compound & symmetry & system & method & remark & result \\
\hline
SnSi7 & Pmm2 & under an applied pressure of 0.5 GPa & PET-OMat-S (machine-learned potential) & - & volume 21.9 Å³ per atom \\
Cr2Fe3CoGa2C2 & Fmmm & - & r²SCAN & - & mean distance from Fe to its 2 nearest neighbours 1.902 Å \\
HfIn2Ga & I-4m2 & - & HISS & - & computed band gap 0.00 eV \\
ScYAl2N4 & P2/m & - & optB88-vdW & doubtful: it includes the strain energy of another functional's geometry & formation energy -1.81 eV per atom \\
Nb6VAl & Cmmm & - & HSE06 & - & density of states within about 0.2 eV of the Fermi level 0.788 states/eV per atom \\
MgHfIrRh & F-43m & - & PBEsol & - & bulk modulus 187 GPa \\
TiAg5 & P4/mmm & - & r2SCAN+rVV10 & doubtful: a missing or small moment may come from starting with too little spin, or none & density of states within about 0.2 eV of the Fermi level 0.660 states/eV per atom \\
Ba4SeS2Te & Pmmm & +1.5% uniaxial strain along [001], other dimensions held & PBEsol & - & static dielectric constant 19.8 \\